We ran scalar-relativistic r2SCAN on an isolated neutral Ne–Se atom pair (lowest state found, E(AB) − E(A) − E(B)) (remark: not checked against measurements) and found that its interatomic potential at 0.45 Å is 938.6 eV, its interatomic potential at 0.5 Å is 696.1 eV, its interatomic potential at 0.6 Å is 408.2 eV, its interatomic potential at 0.7 Å is 243.8 eV, its interatomic potential at 0.8 Å is 143.9 eV and its interatomic potential at 0.9 Å is 85.44 eV.
When an isolated pair of neutral Xe and Hf atoms (lowest electronic state found, relative to the separate atoms) is calculated with scalar-relativistic ωB97M-V (remark: not checked against measurements), the interatomic potential at 0.9 Å is 476.2 eV, the interatomic potential at 1 Å is 309.3 eV and the interatomic potential at 1.1 Å is 205.7 eV.
We ran scalar-relativistic Hartree-Fock on an isolated neutral Ne–Au atom pair (lowest state found, E(AB) − E(A) − E(B)) (remark: not checked against measurements) and found that its interatomic potential at 1.2 Å is 39.05 eV, its interatomic potential at 1.3 Å is 24.98 eV, its interatomic potential at 1.4 Å is 16.10 eV, its interatomic potential at 1.5 Å is 10.53 eV, its interatomic potential at 1.6 Å is 7.025 eV and its interatomic potential at 1.8 Å is 3.343 eV.
We ran scalar-relativistic LDA on an isolated pair of neutral Ti and Bi atoms (lowest electronic state found, relative to the separate atoms) (remark: not checked against measurements) and found that its interatomic potential at 0.3 Å is 10199.6 eV, its interatomic potential at 0.35 Å is 6822.4 eV, its interatomic potential at 0.4 Å is 4674.6 eV, its interatomic potential at 0.45 Å is 3311.3 eV, its interatomic potential at 0.5 Å is 2416.1 eV and its interatomic potential at 0.6 Å is 1347.3 eV.
When an isolated neutral Mg–Te atom pair (lowest state found, E(AB) − E(A) − E(B)) is calculated with scalar-relativistic MP2 (remark: not checked against measurements), the interatomic potential at 2 Å is 0.121 eV, the interatomic potential at 2.2 Å is -1.258 eV and the interatomic potential at 2.4 Å is -1.647 eV.
We ran scalar-relativistic r2SCAN on an isolated pair of neutral Re and Hg atoms (lowest electronic state found, relative to the separate atoms) (remark: not checked against measurements; lacks spin-orbit coupling, which matters here) and found that its interatomic potential at 2 Å is 5.194 eV, its interatomic potential at 2.2 Å is 2.000 eV, its interatomic potential at 2.4 Å is 0.617 eV, its interatomic potential at 2.6 Å is 0.063 eV and its interatomic potential at 2.8 Å is -0.133 eV.
We ran scalar-relativistic CCSD(T) on an isolated neutral Ca–Kr atom pair (lowest state found, E(AB) − E(A) − E(B)) (remark: not checked against measurements) and found that its interatomic potential at 1.6 Å is 18.72 eV, its interatomic potential at 1.8 Å is 9.730 eV, its interatomic potential at 2 Å is 5.030 eV, its interatomic potential at 2.2 Å is 2.636 eV, its interatomic potential at 2.4 Å is 1.440 eV and its interatomic potential at 2.6 Å is 0.841 eV.
We ran scalar-relativistic Hartree-Fock on an isolated neutral Mn–Y atom pair (lowest state found, E(AB) − E(A) − E(B)) (remark: not checked against measurements) and found that its interatomic potential at 0.6 Å is 913.0 eV, its interatomic potential at 0.7 Å is 535.9 eV, its interatomic potential at 0.8 Å is 309.0 eV, its interatomic potential at 0.9 Å is 183.0 eV, its interatomic potential at 1 Å is 112.8 eV and its interatomic potential at 1.1 Å is 72.52 eV.
When an isolated neutral O–Ba atom pair (lowest state found, E(AB) − E(A) − E(B)) is calculated with scalar-relativistic r2SCAN (remark: not checked against measurements), the interatomic potential at 1.1 Å is 36.07 eV, the interatomic potential at 1.2 Å is 18.56 eV, the interatomic potential at 1.3 Å is 8.116 eV, the interatomic potential at 1.4 Å is 1.883 eV, the interatomic potential at 1.5 Å is -1.847 eV and the interatomic potential at 1.6 Å is -4.071 eV.
We ran scalar-relativistic MP2 on an isolated neutral Nb–Cd atom pair (lowest state found, E(AB) − E(A) − E(B)) (remark: not checked against measurements; less sure, as one determinant describes the pair poorly) and found that its interatomic potential at 2.4 Å is 0.228 eV.
When an isolated pair of neutral Ar and In atoms (lowest electronic state found, relative to the separate atoms) is calculated with scalar-relativistic PBE0 (remark: not checked against measurements), the interatomic potential at 2 Å is 3.837 eV, the interatomic potential at 2.2 Å is 1.954 eV, the interatomic potential at 2.4 Å is 0.998 eV, the interatomic potential at 2.6 Å is 0.503 eV, the interatomic potential at 2.8 Å is 0.245 eV and the interatomic potential at 3 Å is 0.111 eV.
When an isolated neutral B–Br atom pair (lowest state found, E(AB) − E(A) − E(B)) is calculated with scalar-relativistic ωB97M-V (remark: not checked against measurements), the interatomic potential at 0.125 Å is 8360.9 eV, the interatomic potential at 0.15 Å is 6032.2 eV, the interatomic potential at 0.2 Å is 3448.9 eV, the interatomic potential at 0.25 Å is 2185.0 eV, the interatomic potential at 0.3 Å is 1496.0 eV and the interatomic potential at 0.35 Å is 1062.3 eV.
We ran scalar-relativistic CCSD(T) on an isolated neutral Li–Zn atom pair (lowest state found, E(AB) − E(A) − E(B)) (remark: not checked against measurements) and found that its interatomic potential at 0.7 Å is 72.63 eV, its interatomic potential at 0.8 Å is 44.75 eV, its interatomic potential at 0.9 Å is 28.72 eV, its interatomic potential at 1 Å is 19.30 eV, its interatomic potential at 1.1 Å is 13.52 eV and its interatomic potential at 1.2 Å is 9.766 eV.
When an isolated neutral Te–W atom pair (lowest state found, E(AB) − E(A) − E(B)) is calculated with scalar-relativistic r2SCAN (remark: not checked against measurements), the interatomic potential at 0.4 Å is 8357.6 eV, the interatomic potential at 0.45 Å is 5774.9 eV, the interatomic potential at 0.5 Å is 4123.1 eV, the interatomic potential at 0.6 Å is 2255.8 eV, the interatomic potential at 0.7 Å is 1290.3 eV and the interatomic potential at 0.8 Å is 761.9 eV.
We ran scalar-relativistic CCSD(T) on an isolated neutral Ne–Zr atom pair (lowest state found, E(AB) − E(A) − E(B)) (remark: not checked against measurements) and found that its interatomic potential at 0.7 Å is 271.3 eV, its interatomic potential at 0.8 Å is 162.4 eV, its interatomic potential at 1.1 Å is 44.75 eV, its interatomic potential at 1.2 Å is 29.99 eV, its interatomic potential at 1.3 Å is 19.95 eV and its interatomic potential at 1.4 Å is 13.19 eV.
When an isolated neutral Ar–V atom pair (lowest state found, E(AB) − E(A) − E(B)) is calculated with scalar-relativistic CCSD(T) (remark: not checked against measurements), the interatomic potential at 1.1 Å is 54.52 eV, the interatomic potential at 1.2 Å is 37.33 eV, the interatomic potential at 1.3 Å is 25.80 eV, the interatomic potential at 1.4 Å is 17.79 eV, the interatomic potential at 1.5 Å is 12.20 eV and the interatomic potential at 1.6 Å is 8.281 eV.
We ran scalar-relativistic ωB97M-V on an isolated neutral Sc–Se atom pair (lowest state found, E(AB) − E(A) − E(B)) (remark: not checked against measurements) and found that its interatomic potential at 0.6 Å is 704.3 eV, its interatomic potential at 0.7 Å is 431.1 eV, its interatomic potential at 0.8 Å is 277.2 eV, its interatomic potential at 0.9 Å is 180.6 eV, its interatomic potential at 1 Å is 117.2 eV and its interatomic potential at 1.1 Å is 75.90 eV.
We ran scalar-relativistic CCSD(T) on an isolated neutral Ir–Au atom pair (lowest state found, E(AB) − E(A) − E(B)) (remark: not checked against measurements; lacks spin-orbit coupling, which matters here; less sure, as one determinant describes the pair poorly) and found that its interatomic potential at 1.6 Å is 20.75 eV and its interatomic potential at 1.8 Å is 7.047 eV.
When an isolated pair of neutral P and Pt atoms (lowest electronic state found, relative to the separate atoms) is calculated with scalar-relativistic PBE0 (remark: not checked against measurements), the interatomic potential at 0.25 Å is 10809.1 eV, the interatomic potential at 0.3 Å is 6910.2 eV, the interatomic potential at 0.35 Å is 4641.6 eV, the interatomic potential at 0.4 Å is 3224.7 eV, the interatomic potential at 0.45 Å is 2285.3 eV and the interatomic potential at 0.5 Å is 1649.5 eV.
We ran scalar-relativistic PBE0 on an isolated neutral C–Na atom pair (lowest state found, E(AB) − E(A) − E(B)) (remark: not checked against measurements) and found that its interatomic potential at 0.07 Å is 8666.4 eV, its interatomic potential at 0.1 Å is 5171.7 eV, its interatomic potential at 0.125 Å is 3632.4 eV, its interatomic potential at 0.15 Å is 2670.4 eV, its interatomic potential at 0.2 Å is 1599.1 eV and its interatomic potential at 0.25 Å is 1062.2 eV.
We ran scalar-relativistic PBE0 on an isolated neutral In–W atom pair (lowest state found, E(AB) − E(A) − E(B)) (remark: not checked against measurements; lacks spin-orbit coupling, which matters here) and found that its interatomic potential at 1.8 Å is 9.731 eV, its interatomic potential at 2 Å is 3.549 eV, its interatomic potential at 2.2 Å is 0.675 eV, its interatomic potential at 2.4 Å is -0.891 eV and its interatomic potential at 2.6 Å is -1.534 eV.
We ran scalar-relativistic LDA on an isolated neutral Zn–Br atom pair (lowest state found, E(AB) − E(A) − E(B)) (remark: not checked against measurements) and found that its interatomic potential at 0.6 Å is 930.3 eV, its interatomic potential at 0.7 Å is 538.3 eV, its interatomic potential at 0.8 Å is 302.0 eV, its interatomic potential at 0.9 Å is 176.3 eV, its interatomic potential at 1 Å is 107.1 eV and its interatomic potential at 1.1 Å is 66.72 eV.
When an isolated neutral Li–K atom pair (lowest state found, E(AB) − E(A) − E(B)) is calculated with scalar-relativistic PBE0 (remark: not checked against measurements), the interatomic potential at 0.25 Å is 952.0 eV, the interatomic potential at 0.3 Å is 656.1 eV, the interatomic potential at 0.35 Å is 463.1 eV, the interatomic potential at 0.4 Å is 334.5 eV, the interatomic potential at 0.45 Å is 247.6 eV and the interatomic potential at 0.5 Å is 188.0 eV.
We ran scalar-relativistic CCSD(T) on an isolated neutral Be–Pd atom pair (lowest state found, E(AB) − E(A) − E(B)) (remark: not checked against measurements) and found that its interatomic potential at 0.125 Å is 8472.6 eV, its interatomic potential at 0.15 Å is 6139.1 eV, its interatomic potential at 0.2 Å is 3622.5 eV, its interatomic potential at 0.25 Å is 2338.2 eV, its interatomic potential at 0.3 Å is 1554.5 eV and its interatomic potential at 0.35 Å is 1058.5 eV.